Simulation summary

[DFT-r2SCAN] SiC [P63/mmc] (remark: doubtful: it includes the strain energy of another functional's geometry): formation energy = 0.5 eV/atom [experiment: SiC (3C, F-43m): formation enthalpy -66.9 kJ/mol (300 K)]
[DFT-r2SCAN] PdSi [P4/nmm, #129] (remark: doubtful: it includes the strain energy of another functional's geometry): formation energy = -0.4 eV/atom [experiment: PdSi (Pnma): formation enthalpy -54 kJ/mol]
[DFT-PBE] ordered Sn₀.₅Si₀.₁₂₅Ge₀.₃₇₅ [Cm, #8]: formation energy = 0.1 eV/atom
[DFT-PBE] CuPt-ordered In₀.₅Ga₀.₅Sb [R3m, #160]: formation energy = -0.1 eV/atom
[WC] CdNiTi [P-62m, #189] (remark: doubtful: it includes the strain energy of another functional's geometry): formation energy = -0.1 eV/atom
[DFT-r2SCAN] Ag₂Li₇N₃ [R-3m, #166] (remark: doubtful: it includes the strain energy of another functional's geometry): formation energy = -0.3 eV/atom
[RPBE] GeNiPt₃Si₃ [Pm, #6] (remark: doubtful: it includes the strain energy of another functional's geometry): formation energy = -0.5 eV/atom
[LAK] Ag₃LiS₂ [Ibam, #72] (remark: doubtful: it includes the strain energy of another functional's geometry): formation energy = -0.6 eV/atom